DFT (PBEsol) run on rhombohedral InAlS3 (indium aluminum sulfide) (R3c, #161), -1.5% uniaxial deformation along [0001] (remark: without LO-TO splitting) finished: maximum zone-center phonon frequency (no LO-TO splitting) = 373 1/cm
HSE06 hybrid DFT run on trigonal Ga2AlP3 (gallium aluminum phosphide) (P3m1, #156), lattice fixed to that of Ga2AlAs3 (remark: without LO-TO splitting) finished: maximum zone-center phonon frequency (no LO-TO splitting) = 419 1/cm
HSE12s run on Nb2W5 (R-3m) (remark: doubtful: differences from other cells or methods may come from unequal k-meshes, smearings or other settings; without LO-TO splitting) finished: maximum zone-center phonon frequency (no LO-TO splitting) = 254 1/cm
PET-MAD-S 1.6 (machine-learned potential) run on orthorhombic SrCu2GaSn intermetallic (Imm2, #44) (remark: without LO-TO splitting) finished: maximum zone-center phonon frequency (no LO-TO splitting) = 202 1/cm